tetragonal Ni₁₂P₅ | r²SCAN | (ρλ)_max (worst transport axis) 18.9 ×10⁻¹⁶ Ω m²
CaPdSn4 [Cmmm] | r²SCAN | (ρλ)_max (worst transport axis) 41.6 ×10⁻¹⁶ Ω m²
Sc3Mo4 [I4/mmm] | r²SCAN | (ρλ)_max (worst transport axis) 37.8 ×10⁻¹⁶ Ω m²
TiFeIr₄Zn₂ [P4/mmm] | r²SCAN | (ρλ)_max (worst transport axis) 24.5 ×10⁻¹⁶ Ω m² | spin polarisation of the current 51 %